r²SCAN+rVV10 gives the band of the symmetric N-C stretch of CH3 bonded to N (mixed with the rock of CH3 bonded to N; Si-N stretch of N bonded to two C and Si; the higher in wavenumber of 2 such; one mode per cell) at the reacting site after the step O-H* + SiMe2(NMe2)2 → O-SiMe(NMe2)2* + CH4 on amorphous SiO2 with 4.1 OH per nm² (1.5 nm² cell) (remark: one small patch, and a learned potential made the glass; the product may have lower forms) a mean length of the stretching bonds of 1.452 Å, a Cartesian force constant between the bond's two atoms (along the bond) of 20.9 eV/Å² and a share of the named motion in the band of 44 %.